Simulation summary

Task: estimate the r²SCAN result for Zn₃AsI₃ (#6).
Answer: electron effective mass m* 0.17 m_0

Q: What does PBEsol give for KBe4As3 (P4/mmm)?
A: The electron effective mass m* is 0.39 m_0.